r2SCAN+rVV10 run on CO adsorbed on Si(100)-(2×1) with one NH2 and one H per dimer, all NH2 on the same side of the row, associative (non-dissociative) adsorption at 0.85 nm⁻² (remark: at best metastable, as a reacted form is lower in r2SCAN+rVV10) finished: adsorbate charge state from Bader charge analysis (net charge, electron gain negative) = -0.01 e, vacuum-level change caused by the adsorbate = 0.00 eV
r2SCAN on r2SCAN+rVV10 geometries run on amorphous SiO2 (low density), one CH4 molecule, site of lowest insertion energy in one supercell, nearest atom of the unperturbed glass 3.25 Å from its center, tightest contact H–O 2.67 Å (remark: not checked against measurements; the glass is a bond-switching model) finished: solution energy E_sol (gas-phase reference, negative = bound) = -0.09 eV
r2SCAN+rVV10 run on 3-layer stack of GaS in AbbA BaaB AbbA stacking, stacking sequence read from the bottom up, capital letters denote anions (remark: not checked against measurements) finished: V_2 − V_1 (mean electrostatic potential at each layer's atoms, layers numbered from the bottom) = 6.5 mV, interlayer charge transfer (electrons moving from layer 1 up to layer 2) = -0.03 ×10¹² cm⁻², V_3 − V_2 (mean electrostatic potential at each layer's atoms, layers numbered from the bottom) = -6.5 mV, interlayer charge transfer (electrons moving from layer 2 up to layer 3) = 0.02 ×10¹² cm⁻²
HSE06 ΔSCF on r2SCAN geometries run on amorphous In-Ga-Zn oxide (In:Ga:Zn = 3:1:1), hydroxyl's O at interstitial H (charge +1) (remark: a learned potential made the glass; some sites include a lasting rearrangement of the glass) finished: 1σ scatter in ΔEB(O 1s) over 16 sites = 0.43 eV
scalar-relativistic r2SCAN run on pair of neutral Cu and In atoms in vacuum, lowest electronic state located, positive if the negative end points away from In finished: electric dipole moment at an internuclear distance of 1.3 Å = 0.50 D, electric dipole moment at an internuclear distance of 1.4 Å = 0.45 D, electric dipole moment at an internuclear distance of 1.5 Å = 0.33 D, electric dipole moment at an internuclear distance of 1.6 Å = 0.24 D, electric dipole moment at an internuclear distance of 1.8 Å = 0.12 D, electric dipole moment at an internuclear distance of 2 Å = 0.19 D
r²SCAN run on C in an interstitial site at the commensurate WSi2(110)/TiN(111) interface, WSi2 in its tetragonal form and TiN with Ti termination, most stable interstitial site, 0.71 nm² per solute atom, 4:9 coincidence of surface unit cells, 0.2° in-plane rotation, strain in TiN of 1.2% and 0.4% (remark: not checked against measurements; an idealized interface, with no sites tried inside the TiN) finished: ΔE_seg (bulk interstitial reference in WSi2, negative = segregation favored) = -3.90 eV
r²SCAN run on a-Ga-Zn-O (cation ratio Ga:Zn = 1:5), Zn atom (bonded to 4 O; 2.37 Å from the defect) at an O vacancy (charge 0; the missing O was bonded to 4 Zn; nearest metals Zn at 1.5 Å, Zn at 1.6 Å, Zn at 2.3 Å, Zn at 2.4 Å and Zn at 3.6 Å) (remark: not checked against measurements; a learned potential made the glass; with the core hole its sign may differ) finished: initial-state chemical shift of the Zn 1s binding energy from its mean in the defect-free film = 0.15 eV, Zn 1s binding energy shift in the initial-state approximation, relative to the same atom without the defect = -0.08 eV
transition-state theory on HSE06-D3(BJ)//r2SCAN+rVV10 run on amorphous HfO2 with 6.7 OH/nm², tetrakis(dimethylamido)hafnium adsorbed on a full inhibitor layer of butylphosphonic acid (bound by BuPO3H2 + OH* → PC4H10O3* + H2O; 3.3 per nm²), 1.19 nm² supercell (remark: not checked against measurements; one patch of a glass that a learned potential made; with estimated vibrations) finished: Ea(molecular desorption, 250 °C) in the Arrhenius rate law = 0.68 eV, base-10 logarithm of the rate constant for desorption of the intact molecule in s⁻¹ at 150 °C = 10.9, base-10 logarithm of the rate constant for desorption of the intact molecule in s⁻¹ at 250 °C = 12.5
r²SCAN run on a-In-Zn-O (cation ratio In:Zn = 2:1), O atom (neighbours Zn at 1.96 Å (which has 4 O), In at 2.12 Å (4 O), In at 2.19 Å (6 O), In at 2.56 Å (6 O); 2.78 Å from the defect) at an O vacancy holding one H (charge +1; as H on metal; the missing O was bonded to 3 In; nearest metals In at 1.8 Å, In at 2.1 Å, In at 3.5 Å, In at 3.6 Å and In at 3.6 Å) (remark: such values missed their lab check; a learned potential made the glass; includes a lasting rearrangement of the glass) finished: ¹⁷O QCC (C_Q) = -2.90 MHz, quadrupolar asymmetry parameter ηQ = 0.21
a collision-limit estimate on CCSD(T)//PBE0-D3(BJ) run on gas-phase reaction GeCpMe3 → GeCpMe2 + Me (remark: not checked against measurements) finished: upper-limit estimate of log10(k∞ / s⁻¹) at T = 200 °C = -18.3, upper-limit estimate of log10(k∞ / s⁻¹) at T = 300 °C = -11.8, upper-limit estimate of log10(k∞ / s⁻¹) at T = 400 °C = -7.3
r2SCAN+rVV10 run on amorphous Al2O3 with 7.2 OH per nm², reaction O-H* + HfCp2Me2 → O-Hf(C5H5)2Me* + CH4 (HfCp2Me2 = bis(cyclopentadienyl)dimethylhafnium), 1.11 nm² cell (remark: this method missed its lab check on barriers; includes a surface proton's move; one patch of a glass that a learned potential made; the slab has a lower form) finished: Ea from the adsorbed state = 0.28 eV
ωB97X-D3(BJ) run on gas-phase ligand exchange Al(CH3CH(CH3)O)(CH3)2 + Zn(C2H5)2 → Al(CH3CH(CH3)O)(C2H5)(CH3) + Zn(C2H5)(CH3) finished: length of the newly formed Al–C bond in the first product = 1.95 Å, Mayer bond order of the new Al-C bond in the first product = 1.04, net atomic charge of Al in the first product by Hirshfeld partitioning = 0.60 e, newly formed Zn–C bond distance in product 2 = 1.94 Å, Mayer bond order (MBO) of the newly formed Zn–C bond in the second product = 1.01, q_Hirshfeld(Zn) in product 2 = 0.48 e
rev-vdW-DF2 run on adsorbed HF on silicon-terminated MoSi2(10-11) (hexagonal polymorph) (remark: this method missed its lab check) finished: chemisorption or physisorption energy (negative if bound) = -0.24 eV
r2SCAN-D4/SMD//B3LYP-D4 run on process CH3C(O)OOH + SiH(GeH3)(SiH3)2 → CH3COOH + Si(OH)(GeH3)(SiH3)2 in the aqueous phase, purely implicit solvation in pure water, undissociated molecules at 1 M (remark: checked against only a few measurements) finished: ΔG_rxn at 25 °C = -383.0 kJ mol⁻¹
rev-vdW-DF2 on r2SCAN+rVV10 geometries run on HfSiO4 with an amorphous structure, one Ar atom (remark: not checked against measurements; a learned potential made the glass) finished: median over 5 cells of the minimum solution energy (relative to the free gas, negative if bound) = -0.17 eV
rev-vdW-DF2//r2SCAN+rVV10 run on copper (111) surface, bare before adsorption, with 4.6 × 10¹⁴ Br atoms/cm² adsorbed, reaction HBr(g) → Br(surface) + 1/2 H2(g), 0.66 nm² surface cell (remark: r2SCAN+rVV10 missed its lab check) finished: mean ΔE_rxn from zero up to this coverage = -1.40 eV
scalar-relativistic MP2 run on pair of neutral C and Nb atoms in vacuum, ΔE = E_pair − ΣE_atom, lowest electronic state identified (remark: not checked against measurements) finished: energy relative to the separated atoms at R = 0.125 Å = 11346.4 eV, energy relative to the separated atoms at R = 0.15 Å = 8191.3 eV, energy relative to the separated atoms at R = 0.2 Å = 4795.0 eV, energy relative to the separated atoms at R = 0.25 Å = 3107.2 eV, energy relative to the separated atoms at R = 0.3 Å = 2068.8 eV, energy relative to the separated atoms at R = 0.35 Å = 1412.4 eV
rev-vdW-DF2 run on reaction C5H6* → C5H5* + H* on the Ru(10-11) surface finished: dTS(C-H), breaking bond = 1.54 Å, absolute value of the transition-state imaginary frequency, frozen slab = 920 cm-1, net Bader charge of the adsorbate at the transition state = -0.55 e, zero-point energy contribution to the forward activation barrier = -0.13 eV
PBEsol on r2SCAN geometries run on cubic carbon (C) in Fd-3m, As replacing C at the coherent twin interface with (111) twin plane, net charge +1 e (remark: not checked against measurements) finished: E_seg at the site nearest the fault plane, negative for binding = -0.279 eV
rev-vdW-DF2//r2SCAN+rVV10 run on hexafluoroacetylacetone (enol) adsorbed on bare anatase TiO2(101), associative (non-dissociative) adsorption at 0.86 nm⁻² (remark: not checked against measurements; at best metastable, as a reacted form is lower in r2SCAN+rVV10) finished: E_slab+ads − E_slab − E_ads,free = -0.71 eV
r2SCAN on r2SCAN+rVV10 geometries run on m-Hf0.5Zr0.5O2 (-111) slab in vacuum (P21/c, 10 cation layers), bare, with alternating planes of hafnium and zirconium (remark: not checked against measurements) finished: surface energy per unit area (mean of both faces) = 1.19 J/m^2, E_rel (reference: bulk monoclinic P21/c) = 163.7 meV per cation, abs(E_vac(top face) − E_vac(bottom face)) = 0.05 eV
r²SCAN run on w-ZnO:Mg with Mg at 16.7% of cation sites, (0001) film, biaxial strain ε = +2%, one quasi-random cation arrangement in a Zn40Mg8O48 cell (remark: the same calculation in r2SCAN+rVV10 missed its lab check) finished: ordinary component of the high-frequency dielectric tensor, E ⊥ c = 3.97, ion-clamped dielectric constant parallel to c = 3.99
r²SCAN run on a-In–Ga–Zn–O with cation ratio In:Ga:Zn = 1:1:2, O atom (bonded to 2 In and 2 Zn; 2.62 Å from the defect) at an O vacancy holding one H (charge -1; as H on metal; the missing O was bonded to 2 Ga and 1 Zn; nearest metals Ga at 1.6 Å, Zn at 2.0 Å, In at 3.0 Å, Zn at 3.2 Å and Zn at 3.4 Å) (remark: such values missed their lab check; a learned potential made the glass; it may ionize in a larger cell; metals trap two of the electrons, and in HSE06 such forms are almost never as stable as charge +1; includes a lasting rearrangement of the glass) finished: ¹⁷O QCC (C_Q) = -2.60 MHz, quadrupolar asymmetry parameter ηQ = 0.56
r2SCAN-D4//ωB97X-D3(BJ) run on gas-phase dissociative ionization e⁻ + Hf(OEt) → Hf⁺ + OEt + 2 e⁻ (remark: not checked against measurements; an atom's spin-orbit lowering may be too small; a structure keeps a stray imaginary mode) finished: thermochemical threshold at 0 K = 11.65 eV
ωB97M-V//ωB97X-D3(BJ) run on CHF2⁻ formation from CF3OCHF2 by gas-phase DEA with loss of neutral CF3O, parent molecule: difluoromethyl trifluoromethyl ether (remark: not checked against measurements) finished: thermochemical threshold at 0 K = 3.75 eV
transition-state theory on r2SCAN+rVV10 run on bare molybdenum(110), reaction Mo(PhEt)2 → C16H19Mo* + H* (by C-H scission; Mo(PhEt)2 = bis(ethylbenzene)molybdenum) at a full inhibitor layer of butanal (bound by butanal → C4H7O* + ½ H2; 5.9 per nm²), less one molecule per cell,, surface cell area 1.54 nm², p = 10 Pa (remark: not checked against measurements; with estimated vibrations) finished: Arrhenius Ea of the reaction from the adsorbed state at 250 °C = 1.59 eV, log10 of the forward prefactor in s⁻¹ at 250 °C, with the adsorbed state as the initial state = 12.5, lg(k/s⁻¹) for the reaction starting from the adsorbed state, 250 °C = -2.8, decadic logarithm of the reverse reaction rate constant, k in s⁻¹, at 250 °C = 3.7, log10 of the reactive sticking probability at 250 °C = -15.8
scalar-relativistic LDA run on pair of neutral Al and Fe atoms in vacuum, lowest-energy state found, classical scattering from the repulsive branch, as a function of c.m. collision energy (remark: not checked against measurements) finished: transport cross section at 100 eV = 2.82 Å², transport cross section at 300 eV = 1.68 Å², transport cross section at 1000 eV = 0.793 Å², transport cross section at 3000 eV = 0.363 Å²
rev-vdW-DF2 run on BF2 adsorbed on Ir(111) (remark: this method missed its lab check) finished: E_form (ref. HF(g), BH3(g), H2(g)) = -3.79 eV
RPBE//rev-vdW-DF2 run on Al(CH3)2Cl on Al/Ni-terminated NiAl(110) with 8.5 preadsorbed CO per nm², surface cell area 0.94 nm² (remark: the same calculation in rev-vdW-DF2 missed its lab check on clean surfaces) finished: chemisorption or physisorption energy (negative if bound) = 0.94 eV
r2SCAN-D4//ωB97X-D3(BJ) run on gas-phase dissociative ionization e⁻ + GaBr3(OMe2) → GaBr3 + Me2O⁺ + 2 e⁻ (remark: not checked against measurements) finished: thermochemical threshold at 0 K = 10.42 eV
a collision-limit estimate on ωB97M-V//PBE0-D3(BJ) with Lindemann falloff run on gas-phase reaction AlH(CH3)Br → AlHBr + CH3 (remark: not checked against measurements) finished: log k upper limit (base 10, k in s⁻¹) at 300 °C and 100 Pa N2 = -14.9
transition-state theory with Eckart tunneling on PW6B95-D3(BJ)//ωB97X-D3(BJ) run on the gas-phase addition Mo((CH3)3CN)2(N(CH3)2)2 + NH3 → Mo((CH3)3CNH)((CH3)3CN)(N(CH3)2)2(NH2) (remark: not checked against measurements; may be far slower at low pressure) finished: decadic logarithm of the reaction rate constant in cm³ per molecule per second at 100 °C in the high-pressure limit = -29.5, decadic logarithm of the reaction rate constant in cm³ per molecule per second at 200 °C in the high-pressure limit = -26.5, decadic logarithm of the reaction rate constant in cm³ per molecule per second at 300 °C in the high-pressure limit = -24.5, decadic logarithm of the reaction rate constant in cm³ per molecule per second at 400 °C in the high-pressure limit = -22.9